Simulation summary

compound & case & theory & Wiberg bond order of the Ag–N(amine) bond \\
\hline
[Ag(C$_{2}$H$_{7}$NO)$_{2}$]⁺(aq) & distorted T-shaped, singlet, ligand bound by 1 alcohol OH and 2 amine N, protonated at alcohol O and coordinated alcohol O; ligand, in any protonation state: ethanolamine & ωB97M-V/SMD//B3LYP-D4 with no outer waters & 0.28 \\